First-principles data

## otherwise clean Si0.5Ge0.5(001)(2×1) of an unrelaxed epilayer lattice-locked to silicon, −2.0% biaxial strain, reaction SbH* → Sb* + H* (decomposition of an adsorbed fragment; the group's H moves to a surface Ge atom that is bonded to its site) bridging neighbouring atoms of two dimers in one row (Si and Si), 2.36 nm² slab cell
HSE06-D3(BJ)//r2SCAN+rVV10 results
remark: r2SCAN+rVV10 missed its lab check on barriers; one random arrangement of the alloy; the reference surface relaxed to a lower form
ΔE‡: 0.70 eV
reverse barrier: 0.70 eV

## hydroxylated β-Ga2O3(010) with a terminal-OH coverage of 5.8 per nm² and a bridging-OH coverage of 5.8 per nm², reaction O-Ga(NMe2)2* + H2O → O-Ga(NMe2)(OH)* + HNMe2 (co-reactant's ligand exchange; following O-H* + Ga(NMe2)3 → O-Ga(NMe2)2* + HNMe2; the grafted Ga is bonded to one O and one OH of the surface), 1.37 nm² slab cell
ωB97M-V//r2SCAN+rVV10 results
remark: r2SCAN+rVV10 missed its lab check on barriers; a higher saddle may lie on the way; the saddle covers only a later part of the step
transition-state energy relative to the adsorbed state: 0.70 eV
relative energy of the transition state (zero = separated reactants): -0.19 eV

## otherwise H-covered diamond(110), reaction BH2* → BH* + H* (decomposition of an adsorbed fragment; the group's H moves to a surface C atom that is bonded to its site) at two bonded surface atoms (C-BH2 and bare C), periodic cell with a 1.07 nm² cross section
rev-vdW-DF2//r2SCAN+rVV10 results
remark: r2SCAN+rVV10 missed its lab check on barriers; other bonds change too; the surface rearranged as it relaxed
reaction barrier: 1.17 eV
reverse barrier: 0.98 eV

## pristine monoclinic HfO2(001), etch step *HfBr2 + HBr(g) → *HfBr2-Br + H (on 1 O), where Br is shared with Hf (HBr splitting its H-Br bond; once the site has reacted with 2 HBr), lateral cell area of 1.06 nm²
rev-vdW-DF2//r2SCAN+rVV10 results
remark: not checked against measurements; the surface is metastable, as it has a lower form
ΔE‡ relative to the adsorbed state: 0.06 eV
apparent activation barrier relative to the separated reactants: -0.20 eV
overall activation energy, taken as the largest climb from any state to a later one: 0.06 eV

## amorphous phase of TiO2, reaction Ti-O + HCl → Ti-Cl + H-O of one molecule with one Ti-O bond, one scissile bond of 1.92 Å selected for a low-lying transition state, with 5 O around the target Ti and 3 Ti around the leaving O, whose other bonds are at 101° and 131° to it
PBE0-D3(BJ) on r2SCAN+rVV10 geometries results
remark: barely checked against measurements; a learned potential made the glass; probably about 0.2 eV too low, to judge by coupled cluster on molecules; the search is unsure in glasses with a metal; next to no barrier is left with zero-point energy; the attacked bond doesn't fully break
E_act with respect to the molecule's most favorable state next to the bond: 0.05 eV

## OH-terminated α-cristobalite SiO2(101) with 4.9 OH nm⁻² as single silanols, reaction O-Ta(NtBu)(NEtMe)2* + H2O → O-Ta(NtBu)(NEtMe)(OH)* + HNEtMe (co-reactant's ligand exchange; following O-H* + Ta(NtBu)(NEtMe)3 → O-Ta(NtBu)(NEtMe)2* + HNEtMe; the grafted Ta is bonded to one O of the surface), periodic cell with a 1.63 nm² cross section
rev-vdW-DF2//r2SCAN+rVV10 results
remark: r2SCAN+rVV10 missed its lab check on barriers; a higher saddle may lie on the way; a lower path may exist; the reference surface relaxed to a lower form
transition-state energy above the adsorbed reactants: 0.51 eV
transition state energy ETS referenced to the non-interacting reactants: -0.20 eV
reverse barrier from the adsorbed products: 0.48 eV

## otherwise uncovered (110) surface of InSb, reaction H* + H* → H2(g) (recombinative desorption) at two top atoms that face each other across a trough (In-H and Sb-H), 1.80 nm² slab cell
HSE06-D3(BJ)//r2SCAN+rVV10 results
remark: r2SCAN+rVV10 missed its lab check on barriers
ΔE‡: 0.68 eV
reverse barrier from the adsorbed products: 1.37 eV

## F-terminated m-ZrO2(-111) (18.0 F nm⁻²), ligand transfer F* + CCl4 → Cl* + CFCl3, which hands Cl to a top Zr atom (originally bonded to 5 F and 3 O), lateral cell area of 1.33 nm²
RPBE//r2SCAN+rVV10 results
remark: r2SCAN+rVV10 missed its lab check on barriers; the saddle may be that of another motion; the starting site has a lower form; the surface is metastable, as it has a lower form
ΔE‡ relative to the adsorbed state: 1.29 eV
apparent activation barrier relative to the separated reactants: 1.62 eV
barrier for the reverse step, starting from an intermediate: 0.29 eV

## pristine Re(0001) surface, reaction Ti(NMe2)4 → Ti(NMe2)3* + NMe2* (dissociative adsorption), 1.05 nm² slab cell
rev-vdW-DF2//r2SCAN+rVV10 results
remark: r2SCAN+rVV10 missed its lab check on barriers
transition-state energy relative to the adsorbed state: 0.77 eV
relative energy of the transition state (zero = separated reactants): -2.24 eV
reverse barrier: 0.24 eV
overall reaction barrier, maximum energy rise from any state to a subsequent state: 0.77 eV

## otherwise H-covered Ge(001) with a (2×1) reconstruction, reaction InCl3(g) → InCl2* + Cl* (dissociative adsorption) at the two atoms of one dimer (bare Ge and bare Ge), 2.56 nm² slab cell
rev-vdW-DF2//r2SCAN+rVV10 results
remark: r2SCAN+rVV10 missed its lab check on barriers; a higher saddle may lie on the way; no saddle was found
forward barrier from the beginning of the reaction path: 0.09 eV

## otherwise passivated Si(001)-(2×1):Cl surface, reaction P(SiH3)3(g) → P(SiH3)2* + SiH3* (dissociative adsorption) at the two atoms of one dimer (bare Si and bare Si), periodic cell with a 2.36 nm² cross section
HSE06-D3(BJ)//r2SCAN+rVV10 with a ωB97M-V cluster correction results
remark: r2SCAN+rVV10 missed its lab check on barriers
transition-state energy above the adsorbed reactants: 0.47 eV
transition state energy ETS referenced to the non-interacting reactants: -1.04 eV
reverse barrier: 1.32 eV
effective barrier (largest climb from any state to a later one along the reaction path): 0.47 eV

## hydroxylated hexagonal La2O3(0001) surface with 10.0 OH/nm², reaction O-ZrCl3* + H2O → O-ZrCl2(OH)* + HCl (co-reactant's ligand exchange; following O-H* + ZrCl4 → O-ZrCl3* + HCl; the grafted Zr is bonded to one O and two OH of the surface), 1.20 nm² slab cell
HSE06-D3(BJ)//r2SCAN+rVV10 results
remark: r2SCAN+rVV10 missed its lab check on barriers; the barrier may be largely the molecule's release from another site
transition-state energy relative to the adsorbed state: 1.16 eV
relative energy of the transition state (zero = separated reactants): 0.22 eV
reverse barrier relative to an intermediate state: 0.24 eV
effective energy barrier including the desorption step (largest climb from any state to any later state): 1.67 eV

## amorphous Si3N4 with 4.3 NH2 and 4.3 NH per nm², etch step (*N)2(*NH)SiF + H2O(g) → (*N)2SiF(OH)···*NH2 (H2O adding across the Si-N back bond (to *NH)), at the Si that starts bonded to F at 1.61, N at 1.70, N at 1.78 and N at 1.82 Å, 1.16 nm² cell
r2SCAN+rVV10 results
remark: this method missed its lab check on barriers; its edge-sharing tetrahedra may be unusually reactive; one patch of a glass that a learned potential made; one site of one small amorphous model; the surface is metastable, as it has a lower form
intrinsic activation barrier (referenced to the adsorbed reactants): 2.25 eV
transition state energy ETS referenced to the free reactants: 1.54 eV

## SnO2(110) (rutile, P4_2/mnm, clean surface), etch step CCl4(g) → CCl3 (near the surface, with no covalent bond to it) + Cl (on 1 Sn), where the CCl3 is held as a cation (CCl4 breaking its C-Cl bond), periodic slab with a lateral area of 1.29 nm²
r2SCAN+rVV10 results
remark: not checked against measurements; sensitive to the slab's thickness
intrinsic activation barrier (referenced to the adsorbed reactants): 0.38 eV
transition state energy ETS referenced to the free reactants: -0.58 eV
effective barrier (largest energy rise from an earlier to a later state along the pathway): 0.38 eV

## fluorinated α-Al2O3(0001), with 10.2 F per nm², ligand transfer F* + SiCl(CH3)3 → Cl* + SiF(CH3)3, which hands Cl to a top Al atom (originally bonded to 2 O and 2 F), 1.37 nm² cell
RPBE//r2SCAN+rVV10 results
remark: r2SCAN+rVV10 missed its lab check on barriers; the starting site has a lower form
ΔE‡ relative to the adsorbed state: 0.47 eV
apparent activation barrier relative to the separated reactants: 0.64 eV
reverse barrier from the adsorbed products: 0.56 eV

## bare Ag(111), reaction CoCp(CO)2 → Co(C5H5)(CO)* + CO* (dissociative adsorption), 1.15 nm² cell
RPBE//r2SCAN+rVV10 results
remark: r2SCAN+rVV10 missed its lab check on barriers
transition-state energy relative to the adsorbed state: 1.16 eV
relative energy of the transition state (zero = separated reactants): 1.68 eV
reverse barrier: 0.17 eV
overall reaction barrier, maximum energy rise from any state to a subsequent state: 1.68 eV

## Ru(10-10) with a terrace F coverage of 4.4 nm⁻², etch step *RuF4 + *F → RuF5(g) (the Ru is an adatom, and takes F from the terrace), lateral cell area of 0.92 nm²
r2SCAN+rVV10 results
remark: not checked against measurements; its electronic state is in doubt; other bonds change too; r2SCAN+rVV10's magnetism here may be an artefact
kinetic barrier: 1.04 eV
reverse barrier from the adsorbed products: 0.88 eV

## amorphous phase of HfAl2O5, reaction Hf-O + NH3 → Hf-NH2 + H-O of one molecule with one Hf-O bond, r(Hf–O) = 1.95 Å, θ(Hf–O–Al) = 161°, one bond selected for low ETS, attacked Hf CN = 6 (O), leaving O CN = 1 (Al) + 1 (Hf)
PBE0-D3(BJ) on r2SCAN+rVV10 geometries results
remark: barely checked against measurements; a learned potential made the glass; other bonds change too; probably about 0.2 eV too low, to judge by coupled cluster on molecules; the search is unsure in glasses with a metal; next to no barrier is left with zero-point energy; the attacked bond doesn't fully break
E_act with respect to the molecule's most favorable state next to the bond: 0.05 eV

## NH2/OH/NH-terminated a-Si2N2O (1.7, 3.4 and 3.4 groups/nm², respectively), etch step (*O)Si(OH)3 + H2O(g) + H2O(g) → *OH + H2O(g) + Si(OH)4(g) (H2O breaking the last Si-O back bond, with a second H2O as the proton's relay; once the site has reacted with 2 H2O), scission of the 1.68 Å bond at the Si with starting Si-O bonds of 1.62, 1.63, 1.63 and 1.68 Å, in-plane cell area 1.18 nm²
rev-vdW-DF2//r2SCAN+rVV10 results
remark: r2SCAN+rVV10 missed its lab check on barriers; a higher saddle may lie on the way; its edge-sharing tetrahedra may be unusually reactive; one patch of a glass that a learned potential made; one site of one small amorphous model; the saddle covers only a later part of the step; the surface is metastable, as it has a lower form
intrinsic activation barrier (referenced to the adsorbed reactants): 1.35 eV
transition state energy ETS referenced to the free reactants: -0.08 eV

## H/diamond(001)-(2×1), reaction Cl(g) + H* → HCl(g) (abstraction by a radical) at a surface C atom, 1.01 nm² slab cell
HSE06-D3(BJ)//r2SCAN+rVV10 results
remark: r2SCAN+rVV10 missed its lab check on barriers; no saddle was found
transition-state energy relative to the adsorbed state: 0.66 eV

## clean AlN(10-10) surface, reaction Mg(C5H5)2(g) → MgC5H5* + C5H5* (dissociative adsorption; MgC5H5 goes to the Al atom and C5H5 to the N atom) at two top atoms that face each other across a trough (bare Al and bare N), 1.23 nm² slab cell
RPBE//r2SCAN+rVV10 results
remark: r2SCAN+rVV10 missed its lab check on barriers; a higher saddle may lie on the way; a lower path may exist; crowded by its periodic images; the saddle covers only part of the step
transition-state energy relative to the adsorbed state: 3.28 eV
relative energy of the transition state (zero = separated reactants): 1.89 eV

## clean GaSb(110) surface, reaction Si2H6(g) → SiH3* + SiH3* (dissociative adsorption; SiH3 goes to the Sb atom and SiH3 to the Ga atom) at two bonded surface atoms (bare Ga and bare Sb), 1.58 nm² slab cell
HSE06-D3(BJ)//r2SCAN+rVV10 results
remark: r2SCAN+rVV10 missed its lab check on barriers
transition-state energy relative to the adsorbed state: 1.54 eV
relative energy of the transition state (zero = separated reactants): 0.74 eV
reverse barrier: 1.91 eV
overall reaction barrier, maximum energy rise from any state to a subsequent state: 1.54 eV

## a-InGaZnO4 (6.9 OH/nm²), reaction O-SnCl3* + H2O → O-SnCl2(OH)* + HCl (co-reactant's ligand exchange; following O-H* + SnCl4 → O-SnCl3* + HCl; the grafted Sn is bonded to one O and one OH of the surface), periodic cell with a 1.16 nm² cross section
r2SCAN+rVV10 results
remark: this method missed its lab check on barriers; a higher saddle may lie on the way; no saddle was found; one patch of a glass that a learned potential made; other bonds change too
transition-state energy above the adsorbed reactants: 1.29 eV

## α-AlF3(01-12) with an added AlF3 monomer, ligand transfer F* + Si(CH3)3(NMe2) → NMe2* + SiF(CH3)3, which hands NMe2 to the added Al atom (originally bonded to 5 F), lateral cell area of 1.92 nm²
rev-vdW-DF2//r2SCAN+rVV10 results
remark: r2SCAN+rVV10 missed its lab check on barriers
ΔE‡ relative to the adsorbed state: 1.44 eV
apparent activation barrier relative to the separated reactants: 0.04 eV
reverse barrier (from the adsorbed state): 0.87 eV

## H-covered Ge(001)-2×1, reaction Si3H8(g) + H* → Si2H5* + SiH4(g) (exchange with a surface group; the molecule's Si atom gives one of its own H atoms to the leaving group, and takes the surface's) at a surface Sn atom next to Ge, 2.56 nm² cell
RPBE//r2SCAN+rVV10 results
remark: not checked against measurements; a lower path may exist
transition-state energy relative to the adsorbed state: 1.57 eV
relative energy of the transition state (zero = separated reactants): 2.00 eV
reverse barrier from the adsorbed products: 2.11 eV
effective energy barrier including the desorption step (largest climb from any state to any later state): 2.00 eV

## H-covered GaN(0001)-(2×2) surface with N adatoms, reaction Ga(CH3)3(g) + H* → Ga(CH3)2* + CH4(g) (exchange with a surface group; the molecule's C atom bonds to the surface group's H atom, and the rest of the molecule stays on the surface) at a surface N adatom, 1.05 nm² slab cell
RPBE//r2SCAN+rVV10 results
remark: not checked against measurements; a lower path may exist
transition-state energy relative to the adsorbed state: 0.96 eV
effective energy barrier including the desorption step (largest climb from any state to any later state): 1.45 eV

## clean GaP(110) surface, reaction Bi(CH3)3(g) → Bi(CH3)2* + CH3* (dissociative adsorption; Bi(CH3)2 goes to the P atom and CH3 to the Ga atom) at two bonded surface atoms (bare Ga and bare P), periodic cell with a 1.25 nm² cross section
r2SCAN+rVV10 results
remark: this method missed its lab check on barriers
transition-state energy above the adsorbed reactants: 1.11 eV
transition state energy ETS referenced to the non-interacting reactants: 0.14 eV
reverse barrier: 1.78 eV

## fluorinated wurtzite ZnO(10-10), with 11.9 F per nm², ligand transfer F* + SiI4 → I* + SiFI3, which hands I to a top Zn atom (originally bonded to 4 F and 1 O), 1.34 nm² cell
rev-vdW-DF2//r2SCAN+rVV10 results
remark: r2SCAN+rVV10 missed its lab check on barriers; the surface is metastable, as it has a lower form
ΔE‡ relative to the adsorbed state: 0.31 eV
apparent activation barrier relative to the separated reactants: -0.20 eV
reverse barrier from the adsorbed products: 1.51 eV
overall activation barrier including product desorption (maximum energy increase from any state to a subsequent one): 0.42 eV

## InF3(01-12) facet, ligand transfer F* + B(CH3)3 → CH3* + BF(CH3)2, which hands CH3 to a top In atom (originally bonded to 6 F), lateral cell area of 1.17 nm²
r2SCAN+rVV10 results
remark: this method missed its lab check on barriers
ΔE‡ relative to the adsorbed state: 0.12 eV
apparent activation barrier relative to the separated reactants: -0.31 eV
reverse barrier from the adsorbed products: 0.42 eV

## bare zinc-blende ZnS(110), etch step NF3(g) → F (on 1 Zn) + NF2 (on 1 S) (NF3 breaking its N-F bond), 1.22 nm² cell
r2SCAN+rVV10 results
remark: not checked against measurements
ΔE‡ relative to the adsorbed state: 0.32 eV
apparent activation barrier relative to the separated reactants: 0.03 eV
reverse barrier: 0.35 eV
overall activation energy, taken as the largest climb from any state to a later one: 0.32 eV

## amorphous phase of La2Si2O7, reaction Si-O + HF → Si-F + H-O of one molecule with one Si-O bond, on average for 2 bonds taken as representative
PBE0-D3(BJ) on r2SCAN+rVV10 geometries results
remark: barely checked against measurements; a learned potential made the glass; probably about 0.2 eV too low, to judge by coupled cluster on molecules; the search is unsure in glasses with a metal; many such bonds gave no path; the molecule may have easier ways to react; at some sites the attacked bond doesn't fully break; includes the molecule's move from another atom, where it may react more easily
E_act with respect to the molecule's most favorable state next to the bond: 0.94 eV

## otherwise clean GaAs(110) under +1.5% in-plane strain, reaction H* + H* → H2(g) (recombinative desorption) at two bonded surface atoms (Ga-H and As-H), 1.39 nm² slab cell
r2SCAN+rVV10 results
remark: this method missed its lab check on barriers; a higher saddle may lie on the way
ΔE‡: 1.39 eV
reverse barrier from the adsorbed products: 1.28 eV